Computed values

We ran PBEsol on a (100)-oriented Ti2CoAuGe2 surface in No. 31 (3.8 Å film) and found that its electron affinity is 4.48 eV.
When AlB2N3 in No. 44 is calculated with HSEsol, the theoretical bandgap energy is 4.26 eV.
When the (010) surface of Co4SiGe3 in Cm (9.1 Å film) is calculated with PBEsol, the workfunction is 4.92 eV.
We ran PW91 on a (001)-oriented rock salt MgO surface (10.5 Å film) and found that its electron affinity is 1.68 eV. As measured, MgO (Fm-3m) has an electron affinity of 1 eV.